Task: estimate the HSE06 result for a boron–boron defect pair (B_{N}–B_{N}) in hexagonal BN (at the measured lattice, charge -1, spin 1/2, about Cs symmetry, nucleus: N with 3 B at 1.46 to 1.51 Å, 2.74 Å from the atom with the most spin, mean of 2 alike).
Answer: isotropic hyperfine parameter A_iso of ¹⁴N 0.60 MHz, axial part b of the ¹⁴N hyperfine interaction (A∥ = a_iso + 2b) 0.56 MHz, e²Qq/h (¹⁴N) -0.29 MHz, EFG asymmetry (V_xx − V_yy)/V_zz 0.53, site spin magnetisation (Voronoi-cell integration) 0.010 electrons and integrated p spin density inside the atomic PAW sphere 0.004 electrons

Task: estimate the PBEsol on HSE06 geometries result for an yttrium–calcium defect pair (Y_{Al}–Ca_{Al}) in wurtzite AlN (charge +1, spin 1, about Cs symmetry, nucleus: N with 3 Al at 1.90 to 1.95 Å and 1 Ca at 2.21 Å, with the most spin, mean of 2 alike).
Answer: isotropic hyperfine parameter A_iso of ¹⁴N 7.75 MHz, axial part b of the ¹⁴N hyperfine interaction (A∥ = a_iso + 2b) 12.8 MHz, e²Qq/h (¹⁴N) 3.28 MHz and site spin magnetisation (Voronoi-cell integration) 0.545 electrons

Task: estimate the DD-PBE0 on HSE06 geometries result for a vacancy–manganese defect pair (V_{N}–Mn_{Ga}) in α-GaN (charge +2, spin 3/2, about Cs symmetry, nucleus: N with 1 Mn at 1.91 Å and 3 Ga at 1.98 to 1.99 Å, 1.91 Å from the atom with the most spin) (remark: may be spin-contaminated).
Answer: isotropic hyperfine parameter A_iso of ¹⁴N -4.54 MHz, axial part b of the ¹⁴N hyperfine interaction (A∥ = a_iso + 2b) -2.12 MHz, e²Qq/h (¹⁴N) 1.01 MHz and site spin magnetisation (Voronoi-cell integration) -0.064 electrons